Computed values

ordered GeS0.25Se0.25Te0.5 (P2/m, #10); optB88-vdW; formation energy per atom: -0.20 eV atom⁻¹